Computed values

Calculations on the carbon-magnesium pair (C_O–Mg_Hf) in hafnia in Pca2_1 (charge +1, spin 1/2, on the O site with 3 Hf at a mean 2.10 Å, about C1 symmetry, nucleus: Mg with 6 O at 1.96 to 2.34 Å and 1 C at 2.22 Å, part of the defect, 2.22 Å from the atom with the most spin) with HSE06 (remark: the electron may be partly the host's own; the isotropic part lacks core polarization) yield a ²⁵Mg isotropic hyperfine coupling constant of 0.36 MHz and an anisotropic ²⁵Mg hyperfine coupling constant b (A∥ = a + 2b) of -0.75 MHz. Calculations on the magnesium-vacancy pair (Mg_In–Vac_P) in zinc-blende indium(III) phosphide (charge +1, spin 1/2, about C3v symmetry, nucleus: Mg with 3 P at 2.46 Å, part of the defect, 4.65 Å from the atom with the most spin) with r2SCAN on HSE06 geometries (remark: this charge is never the stable one; the isotropic part lacks core polarization) yield a ²⁵Mg isotropic hyperfine coupling constant of 0.30 MHz and an anisotropic ²⁵Mg hyperfine coupling constant b (A∥ = a + 2b) of -0.26 MHz. Calculations on Mg on Ga's site next to N on O's site in beta-Ga2O3 in C2/m (charge +3, spin 1/2, on the O site with 3 Ga at a mean 1.91 Å and the Ga site with 6 O at a mean 2.00 Å, about C1 symmetry, nucleus: Mg with 5 O at 1.93 to 2.17 Å, part of the defect, 2.62 Å from the atom with the most spin) with PBEsol on HSE06 geometries (remark: the isotropic part lacks core polarization) yield a ²⁵Mg isotropic hyperfine coupling constant of 0.05 MHz and an anisotropic ²⁵Mg hyperfine coupling constant b (A∥ = a + 2b) of 0.18 MHz. With HSE06, we obtain for the magnesium-magnesium pair (Mg_In–Mg_In) in bixbyite indium(III) oxide in Ia-3 (charge -1, spin 1/2, on the In site with 6 O at a mean 2.18 Å and the In site with 6 O at a mean 2.19 Å, about C1 symmetry, nucleus: Mg with 6 O at 2.12 to 2.26 Å, part of the defect, 2.26 Å from the atom with the most spin) (remark: this charge is never the stable one; the isotropic part lacks core polarization) a ²⁵Mg isotropic hyperfine coupling constant of 1.74 MHz and an anisotropic ²⁵Mg hyperfine coupling constant b (A∥ = a + 2b) of -0.21 MHz.